Calculated properties

## bilayer of SnSSe (Se-Sn-S from the bottom) on SnSSe (S-Sn-Se from the bottom) in AbC AcB stacking, sites lettered from the bottom, anions in capitals
HSE06 on r2SCAN+rVV10 geometries results
remark: not checked against measurements
V_top − V_bottom (mean electrostatic potential at each layer's atoms): 2.6 mV